When 4H-Ba₀.₅Sr₀.₅MnO₃ is calculated with r2SCAN+U, the crystal density is 5.86 g/cm3 and the energy above the convex hull of competing phases is 2 meV per atom.

We ran r2SCAN+D4 on SeTi₂ (R3m) and found that its theoretical E_g is 0.00 eV.

When Cu₄InSc (F-43m) is calculated with GGA-PBE, the formation energy per atom is -0.27 eV/atom.

We ran r²SCAN on ClCo₂CsF₅ (Cc) and found that its theoretical E_g is 0.00 eV.

When Be₅Cu₄Mg₃ (P1) is calculated with r²SCAN, the theoretical E_g is 0.00 eV.

We ran r²SCAN on Ba₃BeSi₃Zn₂ (P-62m) and found that its mean atomic volume is 25.9 Å3/atom.

We ran r2SCAN+U on BiNa₄NiO₆ (C2) (remark: the magnetic order is undecided) and found that its site magnetic moment (max.) is 1.08 μB, its spontaneous magnetization is 0.08 T and its energy advantage of parallel spin alignment over the best alternative arrangement is 0.0 meV per magnetic atom.

We ran r²SCAN on AlBiMg₂Se₅ (P3m1) and found that its high-frequency dielectric constant ε_∞ (r2SCAN) is 7.22.

When ordered Sn₀.₅Ge₀.₅S (R3m) is calculated with optB86b-vdW, the crystal density is 4.76 g/cm3 and the energy above the convex hull of competing phases is 52 meV per atom.

We ran r2SCAN+rVV10 on Ag₂Br₆Ni (R-3) (no spin) and found that its formation energy per atom is -0.36 eV/atom.

When Co₂H₆LiTa (Fm-3m) is calculated with r²SCAN, the crystal density is 7.76 g/cm3, the E_coh is 3.33 eV/atom and the density of states at the Fermi level is 0.35 per eV per atom.

We ran GGA-PBE on BaIBr (Pnma) and found that its magnetic moment per atom is 0.00 μ_B/atom.

We ran r2SCAN+D4 on Al₃Bi₄I₁₃ (Pm) and found that its mean atomic volume is 45.0 Å3/atom.

When LaNTa₈ (P4/nmm) is calculated with r²SCAN, the formation energy per atom is -0.26 eV/atom.

We ran r²SCAN on Ir3Ge7-type molybdenum antimonide and found that its crystal density is 8.51 g/cm3, its energy above the convex hull of competing phases is 1 meV per atom, its E_coh is 3.47 eV/atom and its density of states at the Fermi level is 0.90 per eV per atom.

When β-manganese selenide is calculated with r2SCAN+rVV10, the site magnetic moment (max.) is 4.23 μB, the spontaneous magnetization is 0.00 T and the energy advantage of parallel spin alignment over the best alternative arrangement is -149 meV per magnetic atom.